r²SCAN predicts that Al4IrY (Pmma) has a nearest neighbours (Ir–Al) of 2.37 Å and a nearest neighbours (Y–Ir) of 2.90 Å.